DFT-HSE06 predicts that a V_As–2F complex near the Al2O3/As-terminated GaAs(001) interface (0.7 Å below the upper Al2O3/As-terminated GaAs(001) interface (interface 1), in the GaAs) (remark: one site in one model; a metastable level; includes a wider rearrangement of the stack; the defect moves or rebonds away from this site; this method missed its lab check) has a transition level above valence band of GaAs (+1/0) of 1.19 eV. TASK gives H interstitial in the interfacial region of HfO2 on Ga-terminated (001) GaAs (2.5 Å into the GaAs from interface 2, the lower cation-terminated (001) face of GaAs against HfO2, bonded to 1 As at charge +1, bonded to 1 Ga at charge -1) (remark: one site in one model; a metastable level in HSE06; the same calculation in HSE06 missed its lab check) a transition level above valence band of GaAs (+1/0) of 1.10 eV and a transition level above valence band of GaAs (0/-1) of 0.18 eV. HISS gives interstitial H near the interface of pseudomorphic In0.5Ga0.5P on GaAs(001) (0.4 Å into the GaAs from interface 1, bonded to 1 P at charge +1, bonded to 1 Ga at charge -1) (remark: one site in one model; its depth differs with its charge; the same calculation in HSE06 missed its lab check) a transition level above valence band of GaAs (+1/-1) of 1.08 eV.